At the r²SCAN+rVV10 level, the etch step (*Ge)2(*GeF)GeF + H(g) → (*Ge)2GeHF + *GeF• (H• breaking the Ge-Ge dimer bond) on F-Ge(100) surface (2×1, 1 F on each dimer atom) (1.28 nm² surface cell) shows a newly formed Ge–H bond distance in the product state of 1.53 Å.